compound; case; functional; remark; result
bare Si0.5Ge0.5(100), with buckled dimers (p(2×2)); O atom (bonded to O, and to Ge of the surface) of intact adsorbed O2, coverage 0.82 per nm²; r2SCAN ΔSCF on r2SCAN+rVV10 geometries; "one random arrangement of the alloy; at best metastable, as a reacted form is lower; less sure, as electrons probably drifted into a level that the hole pulls down"; core-level O 1s binding energy (from the vacuum level of the adsorbate-free surface, calibrated to one measured line) 535.96 eV
surface-hydroxylated m-HfO2(-111) (2.3 OH_t and 2.3 OH_br per nm²); O atom (bonded to C, and to Hf of the surface) of intact adsorbed COS, coverage 0.76 per nm²; r2SCAN ΔSCF on r2SCAN+rVV10 geometries; "its lab check passed, but had no case like this; at best metastable, as a reacted form is lower"; "core-level O 1s binding energy (from the vacuum level of the adsorbate-free surface, calibrated to one measured line) 537.00 eV; core-level O 1s binding-energy shift (relative to the substrate's own line) 1.80 eV; initial-state part of the O 1s shift (relative to the substrate's own line) 1.00 eV; final-state (screening) part of the O 1s shift (relative to the substrate's own line) 0.80 eV"
α-cristobalite SiO2(101) with 4.9 Q³ silanols/nm²; "surface O atom (bonded to Si; 2.8 Å below the adsorbate-free surface's top heavy atom) beside adsorbed atomic F, coverage 0.61 per nm²"; r2SCAN ΔSCF on r2SCAN+rVV10 geometries; "its lab check passed, but had no case like this; at best metastable, as a reacted form is lower; a bond of the surface opens; less sure, as electrons probably drifted into a level that the hole pulls down; about the mean of a spin-split line"; "core-level O 1s binding energy (from the vacuum level of the adsorbate-free surface, calibrated to one measured line) 536.83 eV; core-level O 1s binding-energy shift (relative to the substrate's own line) -1.15 eV; final-state (screening) part of the O 1s shift (relative to the substrate's own line) -1.79 eV"
hydroxylated (0001) surface of α-Al2O3 with a bridging OH density of 15.3 nm⁻²; "surface O atom (bonded to H and 2 Al, and to In of the adsorbate; 0.1 Å above the adsorbate-free surface's top heavy atom) beside the adsorbed product of the step O-H* + O-InMe2* → (O)2InMe* + CH4 (earlier: InMe3 binds at O-H and loses Me as CH4), coverage 0.73 per nm²"; PBEsol ΔSCF on r2SCAN+rVV10 geometries; "its lab check passed, but had no case like this; the product may have lower forms"; "core-level O 1s binding energy (from the vacuum level of the adsorbate-free surface, calibrated to one measured line) 536.42 eV; core-level O 1s binding-energy shift (relative to the substrate's own line) 2.08 eV"
clean anatase TiO2(101); O atom (bonded to C, and to Ti of the surface) of intact adsorbed EtCOOH, coverage 0.86 per nm²; PBEsol ΔSCF on r2SCAN+rVV10 geometries; -; "core-level O 1s binding energy (from the vacuum level of the adsorbate-free surface, calibrated to one measured line) 537.85 eV; core-level O 1s binding-energy shift (relative to the substrate's own line) 2.18 eV"
clean wurtzite ZnO(10-10); "O atom (in C4H10AlO; bonded to C and Al, and to Zn of the surface) of the adsorbed product of the step AlMe2(OiPr) → AlMe(OiPr)* + Me*, coverage 0.75 per nm²"; PBEsol ΔSCF on r2SCAN+rVV10 geometries; "its lab check passed, but had no case like this; the product may have lower forms"; "core-level O 1s binding energy (from the vacuum level of the adsorbate-free surface, calibrated to one measured line) 536.95 eV; core-level O 1s binding-energy shift (relative to the substrate's own line) 1.34 eV"
clean monoclinic ZrO2(-111) slab; "O atom (bonded to H and C, and to Zr of the surface; donating an H bond to O) of intact adsorbed EtCOOH, coverage 0.75 per nm²"; PBEsol ΔSCF on r2SCAN+rVV10 geometries; "its lab check passed, but had no case like this; at best metastable, as a reacted form is lower; a bond of the surface opens"; "core-level O 1s binding energy (from the vacuum level of the adsorbate-free surface, calibrated to one measured line) 537.62 eV; core-level O 1s binding-energy shift (relative to the substrate's own line) 2.28 eV"
bare Co(0001) slab; O atom (bonded to H and O, and to Co of the surface) of intact adsorbed H2O2, coverage 1.19 per nm²; r2SCAN ΔSCF on r2SCAN+rVV10 geometries; at best metastable, as a reacted form is lower; core-level O 1s binding energy (from the Fermi level, calibrated to one measured line) 532.70 eV
clean (111) facet of bixbyite-structured In2O3; "surface O atom (bonded to 2 In, and to Mo of the adsorbate; 0.3 Å above the adsorbate-free surface's top heavy atom) beside intact adsorbed MoF6, coverage 0.56 per nm²"; r2SCAN ΔSCF on r2SCAN+rVV10 geometries; "its lab check passed, but had no case like this; partly dissociated, with a bond stretched by over 18%; at best metastable, as a reacted form is lower; a bond of the surface opens"; "core-level O 1s binding energy (from the vacuum level of the adsorbate-free surface, calibrated to one measured line) 536.23 eV; core-level O 1s binding-energy shift (relative to the substrate's own line) 1.29 eV; initial-state part of the O 1s shift (relative to the substrate's own line) 1.02 eV; final-state (screening) part of the O 1s shift (relative to the substrate's own line) 0.27 eV"
hydroxylated hexagonal La2O3(0001), with 10.0 OH per nm²; "surface O atom (bonded to H and La, and to Al of the adsorbate; 1.1 Å above the adsorbate-free surface's top heavy atom) beside the adsorbed product of the step O-H* + O-AlMe(OiPr)* → (O)2Al(OiPr)* + CH4 (earlier: AlMe2(OiPr) monomer binds at O-H and loses Me as CH4), coverage 0.83 per nm²"; HSE06 ΔSCF on r2SCAN+rVV10 geometries; "its lab check passed, but had no case like this; one of several forms of this termination; the surface is metastable, as it has a lower form; the product may have lower forms; a little less sure, as it converged slowly"; core-level O 1s binding energy (from the vacuum level of the adsorbate-free surface, calibrated to one measured line) 535.61 eV
hydroxylated β-Ga2O3(010), with 5.8 terminal OH and 5.8 bridging OH per nm²; "surface O atom (bonded to H and Ga, and to Ga of the adsorbate; 0.3 Å below the adsorbate-free surface's top heavy atom) beside the adsorbed product of the step O-GaMe2* + H2O → O-GaMe(OH)* + CH4 (earlier: GaMe3 binds at O-H and loses Me as CH4), coverage 0.73 per nm²"; PBEsol ΔSCF on r2SCAN+rVV10 geometries; "its lab check passed, but had no case like this; the product may have lower forms"; "core-level O 1s binding energy (from the vacuum level of the adsorbate-free surface, calibrated to one measured line) 537.79 eV; core-level O 1s binding-energy shift (relative to the substrate's own line) 2.02 eV"
bare Cu(111) slab; O atom (bonded to C and Sn) of intact adsorbed Sn(OMe)4, coverage 1.14 per nm²; r2SCAN ΔSCF on r2SCAN+rVV10 geometries; "its lab check passed, but had no case like this; partly dissociated, with a bond stretched by over 18%; a charge-transfer final state, so the main line may lie higher"; core-level O 1s binding energy (from the Fermi level, calibrated to one measured line) 530.77 eV
bare W(110) slab; O atom (bonded to H and C, and to W of the surface) of intact adsorbed CF3COOH, coverage 0.88 per nm²; RPBE ΔSCF on r2SCAN+rVV10 geometries; its lab check passed, but had no case like this; core-level O 1s binding energy (from the Fermi level, calibrated to one measured line) 533.50 eV